First-principles data

Si, Te substitutional, charge +1, spin 1/2, about Td symmetry, nucleus: Si with 3 Si at 2.34 Å and 1 Te at 2.65 Å, with the most spin, mean of 4 alike | r2SCAN on HSE06 geometries (remark: probably depends on the cell's size; sensitive to the k-mesh) | net spin on the atom (in its Voronoi cell): 0.090 electrons
4H-SiC in P63mc, P on Si's site next to interstitial N, 4H polytype, charge +1, spin 1/2, on the quasi-cubic site of Si, about C1 symmetry, nucleus: Si with 4 C at 1.82 to 1.89 Å, 1.82 Å from the atom with the most spin | PBEsol on HSE06 geometries | net spin on the atom (in its Voronoi cell): 0.009 electrons
α-quartz SiO2, Mg dopant on a Si site paired with an As dopant on a Si site, charge 0, spin 1/2, about C1 symmetry, nucleus: Si with 4 O at 1.61 to 1.63 Å, 3.77 Å from the atom with the most spin | PBEsol on HSE06 geometries (remark: HSE06, which gave the structure, may spread the hole too far) | net spin on the atom (in its Voronoi cell): 0.002 electrons
monoclinic HfO2 in P21/c, Ru interstitial, charge -1, spin 1/2, about C1 symmetry, nucleus: Hf with 7 O at 2.11 to 2.29 Å and 1 Ru at 2.72 Å, 2.72 Å from the atom with the most spin | DD-PBE0 on HSE06 geometries (remark: this charge is never the stable one) | net spin on the atom (in its Voronoi cell): -0.018 electrons
β-Si3N4 in P63/m, Al on Si's site next to interstitial H, charge -1, spin 1/2, about Cs symmetry, nucleus: Si with 4 N at 1.73 to 1.74 Å, 2.71 Å from the atom with the most spin | PBEsol on HSE06 geometries (remark: this charge is never the stable one) | net spin on the atom (in its Voronoi cell): 0.000 electrons